First-principles data

1. K₂LiS₄V (Fddd), +2% biaxial strain in the (001) plane: PBEsol+U direction-averaged hole mass mh (harmonic mean) 1.832 m0
2. TaNbO5 (P2/m), -1.2% biaxial strain in the (001) plane: optB88-vdW direction-averaged hole mass mh (harmonic mean) 4.000 m0
3. AsCl₂HfK (P-6m2): LDA (VWN) direction-averaged hole mass mh (harmonic mean) 1.586 m0
4. SSeW (P3m1): LDA direction-averaged hole mass mh (harmonic mean) 0.837 m0
5. Mo2S3Te, sheet, -3% biaxial strain in its plane: GGA-PBEsol direction-averaged hole mass mh (harmonic mean) 3.047 m0, strain energy per atom 28.27 meV atom⁻¹, avg. in-plane σ2D (tension > 0) -5.205 N/m
6. Cu₂O (Pn-3m): r²SCAN direction-averaged hole mass mh (harmonic mean) 0.439 m0 [lab value: hole mass 0.7 m_e]
7. Ba2TiSnO6 (P4/mmm), -1% biaxial strain in the (110) plane: r²SCAN (remark: doubtful) direction-averaged hole mass mh (harmonic mean) 1.168 m0
8. BrCl₂CsSn perovskite (P4/mmm): GGA-PBEsol (remark: doubtful: the gap is so narrow that the bands may be inverted) direction-averaged hole mass mh (harmonic mean) 0.041 m0
9. BaZnCO3F2 (P63/m), +3% biaxial strain in the (10-10) plane, other dimensions held: GGA-PBEsol direction-averaged hole mass mh (harmonic mean) 4.817 m0, strain energy per atom 7.903 meV atom⁻¹, average in-plane normal stress (+ tensile, − compressive) 3.605 GPa
10. BiS₂ (C2/m), +1.6% uniaxial strain along [100], other dimensions held: GGA-PBEsol (remark: doubtful) direction-averaged hole mass mh (harmonic mean) 0.307 m0
11. GaAl6NAs6 (Cm): r²SCAN direction-averaged hole mass mh (harmonic mean) 0.349 m0
12. ZnCr2O4 (I41/amd), +2.25% biaxial strain in the (001) plane: LDA direction-averaged hole mass mh (harmonic mean) 2.332 m0, largest local magnetic moment (spin contribution) 2.562 μB
13. O₄TaY (P2₁), +3.38% shear strain between [001] and [010]: GGA-PBEsol direction-averaged hole mass mh (harmonic mean) 1.934 m0, strain energy per atom 3.359 meV atom⁻¹, τ_shear 2.710 GPa
14. ordered HfS₁.₂Se₀.₈ (Cm), -2% biaxial strain in the (001) plane: rev-vdW-DF2 direction-averaged hole mass mh (harmonic mean) 0.273 m0
15. HfGeO4 (P-421m): GGA-PBEsol direction-averaged hole mass mh (harmonic mean) 1.927 m0
16. Ga₅InP₆ (Cm): LDA direction-averaged hole mass mh (harmonic mean) 0.211 m0
17. ordered In₀.₇₅Al₀.₂₅N (Cmmm): PW91 (remark: doubtful) direction-averaged hole mass mh (harmonic mean) 0.464 m0
18. Al2PAs (R3m): r²SCAN direction-averaged hole mass mh (harmonic mean) 0.307 m0
19. O₆Pb₂SbTa (Amm2): GGA-PBE direction-averaged hole mass mh (harmonic mean) 0.416 m0
20. ordered Ge₀.₁₈₇₅Si₀.₈₁₂₅ (Cm), +0.8% biaxial strain in the (001) plane: GGA-PBE direction-averaged hole mass mh (harmonic mean) 0.190 m0, strain energy per atom 1.449 meV atom⁻¹, average in-plane normal stress (+ tensile, − compressive) 1.376 GPa
21. Al₃AsGa₃P₅ (P1), at 1.5 GPa: GLLB-SC direction-averaged hole mass mh (harmonic mean) 0.302 m0
22. ordered Sc₀.₅Ga₀.₂₅Al₀.₂₅N (P3m1): GGA-PBEsol (remark: doubtful) direction-averaged hole mass mh (harmonic mean) 0.817 m0
23. Zn3S2Se (P3m1), +4.5% biaxial strain in the (0001) plane, other dimensions held: GGA-PBE direction-averaged hole mass mh (harmonic mean) 0.360 m0, strain energy per atom 37.08 meV atom⁻¹, average in-plane normal stress (+ tensile, − compressive) 5.655 GPa
24. GeO₆Si₂ (C2), -1% biaxial strain in the (001) plane: GGA-PBEsol (remark: doubtful) direction-averaged hole mass mh (harmonic mean) 3.528 m0